According to HSE06 on r2SCAN+rVV10 geometries, zirconium-doped rocksalt AlN, dopant site fraction 12.5%, compensating cation-vacancy site fraction 4.17% (zero stress, one Al40Zr6N48 special quasirandom structure (SQS)) (remark: the same calculation in r2SCAN+rVV10 missed its lab check) has an energy above the wurtzite phase of 215.1 meV per formula unit.
According to r2SCAN meta-GGA, B-doped zinc-blende GaN (16.7% of cations replaced) (zero stress, one Ga40B8N48 special quasirandom structure (SQS)) (remark: not checked against measurements) has an energy above the wurtzite phase of 12.6 meV per formula unit.
At the r2SCAN+rVV10 level, layered hexagonal phase of Al0.67Sc0.33N with a gallium cation fraction of 33.3%, constrained to stay flat (zero stress, one Sc16Al16Ga16N48 special quasirandom structure (SQS)) (remark: not checked against measurements) shows an energy above the wurtzite phase of 149.6 meV per formula unit.
According to DFT (PBEsol), hafnium-doped rocksalt AlN, dopant site fraction 12.5%, compensating cation-vacancy site fraction 4.17% (zero stress, one Al40Hf6N48 special quasirandom structure (SQS)) (remark: the same calculation in r2SCAN+rVV10 missed its lab check) has an energy above the wurtzite phase of 121.6 meV per formula unit.
At the HSE06 on r2SCAN+rVV10 geometries level, layered hexagonal (held flat) AlN with In on 8.33% of the cation sites, with the dopants filling whole columns along c (stress-free, Al44In4N48 cell) (remark: not checked against measurements) shows an energy above the wurtzite phase of 288.1 meV per formula unit.
According to HSE06 on r2SCAN+rVV10 geometries, halite-type Al0.75Sc0.25N with gallium replacing 8.33% of the host cations (zero stress, one Al32Sc12Ga4N48 special quasirandom structure (SQS)) (remark: the same calculation in r2SCAN+rVV10 missed its lab check) has an energy above the wurtzite phase of 210.3 meV per formula unit.
At the HSE06 on r2SCAN+rVV10 geometries level, halite-type AlN with lanthanum replacing 8.33% of the host cations (zero stress, one Al44La4N48 special quasirandom structure (SQS)) (remark: the same calculation in r2SCAN+rVV10 missed its lab check) shows an energy above the wurtzite phase of 397.7 meV per formula unit.
According to DFT (PBEsol), In-doped zinc-blende Ga0.75Sc0.25N (2.08% of cations replaced) (zero stress, one Ga35Sc12InN48 special quasirandom structure (SQS)) (remark: not checked against measurements) has an energy above the wurtzite phase of 47.8 meV per formula unit.
According to DFT (PBEsol), layered hexagonal (held flat) Al0.67Sc0.33N with Mg on 8.33% of the cation sites and O on 8.33% of the anion sites (stress-free, one quasi-random Al28Sc16Mg4N44O4 cell) (remark: not checked against measurements) has an energy above the wurtzite phase of 35.5 meV per formula unit.
At the HSE06 on r2SCAN+rVV10 geometries level, layered hexagonal phase of GaN with a lutetium cation fraction of 33.3%, constrained to stay flat (zero stress, one Ga32Lu16N48 special quasirandom structure (SQS)) (remark: not checked against measurements) shows an energy above the wurtzite phase of 246.5 meV per formula unit.
At the DFT-LDA level, layered hexagonal phase of Al0.75Sc0.25N with a gallium cation fraction of 16.7%, constrained to stay flat (zero stress, one Al28Sc12Ga8N48 special quasirandom structure (SQS)) (remark: not checked against measurements) shows an energy above the wurtzite phase of 125.4 meV per formula unit.
According to r2SCAN meta-GGA, rock salt Al0.83Sc0.17N with Gd on 2.08% of the cation sites (stress-free, one quasi-random Al39Sc8GdN48 cell) (remark: the same calculation in r2SCAN+rVV10 missed its lab check) has an energy above the wurtzite phase of 281.7 meV per formula unit.
At the HSE06 on r2SCAN+rVV10 geometries level, (Mg, Si)-codoped GaN in the rocksalt structure (25% and 25% of cation sites, respectively) (zero stress, one Ga24Mg12Si12N48 special quasirandom structure (SQS)) (remark: the same calculation in r2SCAN+rVV10 missed its lab check) shows an energy above the wurtzite phase of 625.1 meV per formula unit.
At the HSE06 on r2SCAN+rVV10 geometries level, Gd-doped zinc-blende Al0.75Sc0.25N (4.17% of cations replaced) (zero stress, one Al34Sc12Gd2N48 special quasirandom structure (SQS)) (remark: not checked against measurements) shows an energy above the wurtzite phase of 117.2 meV per formula unit.
According to DFT-LDA, Zn-doped rocksalt Al0.67Sc0.33N with 6.25% cation substitution and charge-compensating vacancies on 2.08% of the nitrogen sites (zero stress, one Al29Sc16Zn3N47 special quasirandom structure (SQS)) (remark: the same calculation in r2SCAN+rVV10 missed its lab check) has an energy above the wurtzite phase of 8.8 meV per formula unit.
At the r2SCAN+rVV10 level, halite-type Al0.67Sc0.33N with gallium replacing 25% of the host cations (zero stress, one Al20Sc16Ga12N48 special quasirandom structure (SQS)) (remark: this method missed its lab check) shows an energy above the wurtzite phase of 208.7 meV per formula unit.
According to HSE06 on r2SCAN+rVV10 geometries, layered hexagonal (held flat) Al0.67Sc0.33N with Ca on 2.08% of the cation sites and Hf on 2.08% of the cation sites (stress-free, one quasi-random Al30Sc16HfCaN48 cell) (remark: not checked against measurements) has an energy above the wurtzite phase of 68.5 meV per formula unit.
According to r2SCAN meta-GGA, GaN:Zn,Mo (6.25 and 2.08 cat%, respectively), layered hexagonal structure with the layers fixed flat (zero stress, one Ga44Zn3MoN48 special quasirandom structure (SQS)) (remark: not checked against measurements) has an energy above the wurtzite phase of 434.4 meV per formula unit.
At the r2SCAN meta-GGA level, cubic (zinc blende) GaN with 6.25 cation% substitutional Be and compensating N vacancies (2.08% of N sites) (zero stress, one Ga45Be3N47 special quasirandom structure (SQS)) (remark: not checked against measurements) shows an energy above the wurtzite phase of -3.6 meV per formula unit.
At the HSE06 on r2SCAN+rVV10 geometries level, zinc blende AlN (at its own relaxed lattice constants) (remark: not checked against measurements) shows an energy above the wurtzite phase of 52.3 meV per formula unit.
According to DFT (PBEsol), rock salt AlN with Lu on 41.7% of the cation sites (stress-free, one quasi-random Al28Lu20N48 cell) (remark: the same calculation in r2SCAN+rVV10 missed its lab check) has an energy above the wurtzite phase of 132.4 meV per formula unit.
At the r2SCAN+rVV10 level, rock salt AlN with Zn on 8.33% of the cation sites and Ta on 4.17% of the cation sites (stress-free, one quasi-random Al42Zn4Ta2N48 cell) (remark: this method missed its lab check) shows an energy above the wurtzite phase of 333.2 meV per formula unit.
At the r2SCAN meta-GGA level, halite-type Al0.67Sc0.33N with lutetium replacing 12.5% of the host cations (zero stress, one Al26Sc16Lu6N48 special quasirandom structure (SQS)) (remark: the same calculation in r2SCAN+rVV10 missed its lab check) shows an energy above the wurtzite phase of 141.3 meV per formula unit.
At the r2SCAN meta-GGA level, rock salt AlN with Cr on 4.17% of the cation sites (stress-free, one quasi-random Al46Cr2N48 cell) (remark: the same calculation in r2SCAN+rVV10 missed its lab check) shows an energy above the wurtzite phase of 261.3 meV per formula unit.
According to r2SCAN+rVV10, (Mg, Si)-codoped AlN in the rocksalt structure (4.17% and 4.17% of cation sites, respectively) (zero stress, one Al44Mg2Si2N48 special quasirandom structure (SQS)) (remark: this method missed its lab check) has an energy above the wurtzite phase of 316.2 meV per formula unit.
According to r2SCAN+rVV10, layered hexagonal phase of AlN with a gadolinium cation fraction of 16.7%, constrained to stay flat (zero stress, one Al40Gd8N48 special quasirandom structure (SQS)) (remark: not checked against measurements) has an energy above the wurtzite phase of 266.1 meV per formula unit.
At the DFT-LDA level, zinc blende GaN with Mg on 25% of the cation sites and Ta on 12.5% of the cation sites (stress-free, one quasi-random Ga30Mg12Ta6N48 cell) (remark: not checked against measurements) shows an energy above the wurtzite phase of 57.7 meV per formula unit.
At the r2SCAN meta-GGA level, La-doped zinc-blende Al0.75Sc0.25N (2.08% of cations replaced) (zero stress, one Al35Sc12LaN48 special quasirandom structure (SQS)) (remark: not checked against measurements) shows an energy above the wurtzite phase of 108.6 meV per formula unit.
According to DFT-LDA, zinc blende AlN with Sc on 33.3% of the cation sites (stress-free, one quasi-random Al32Sc16N48 cell) (remark: not checked against measurements) has an energy above the wurtzite phase of 52.7 meV per formula unit.
According to DFT (PBEsol), halite-type Al0.67Sc0.33N with boron replacing 8.33% of the host cations (zero stress, one Al28Sc16B4N48 special quasirandom structure (SQS)) (remark: the same calculation in r2SCAN+rVV10 missed its lab check) has an energy above the wurtzite phase of 95.4 meV per formula unit.
At the r2SCAN meta-GGA level, Sc-doped zinc-blende GaN (29.2% of cations replaced) (zero stress, one Ga34Sc14N48 special quasirandom structure (SQS)) (remark: not checked against measurements) shows an energy above the wurtzite phase of 56.1 meV per formula unit.
At the r2SCAN+rVV10 level, AlN:Zn,Zr (8.33 and 8.33 cat%, respectively), layered hexagonal structure with the layers fixed flat (zero stress, one Al40Zn4Zr4N48 special quasirandom structure (SQS)) (remark: not checked against measurements) shows an energy above the wurtzite phase of 189.5 meV per formula unit.